Formula  Case  Functional  Remark  Result
Sn_2/h-BN monolayer  most stable configuration found, no reaction with the surface  HSE06+D3(BJ)//r2SCAN+rVV10  the same calculation in r2SCAN+rVV10 missed its lab check  E$_b$ = [n E$_{adatom}$/slab − E$_{cluster}$/slab − (n − 1) E$_{slab}$]/n 0.94 eV; energy to remove one atom from the cluster as an isolated adatom 1.88 eV; per-atom atomization energy of the supported cluster, to free atoms and the bare surface 1.53 eV
amorphous indium-gallium oxide (2:1 In:Ga)  O atom (neighbours Ga at 1.85 Å (which has 4 O), In at 2.08 Å (5 O), In at 2.31 Å (5 O); 2.19 Å from the defect) at an O vacancy (charge +2; the missing O was bonded to 2 In and 2 Ga; nearest metals In at 2.1 Å, Ga at 2.2 Å, In at 2.2 Å, Ga at 2.5 Å and Ga at 3.7 Å)  r2SCAN with half a core hole  such values missed their lab check; a learned potential made the glass  O K-edge absorption onset shift relative to the same atom without the defect -0.78 eV; shift in the center of gravity of the O K-edge absorption relative to the same atom without the defect -0.23 eV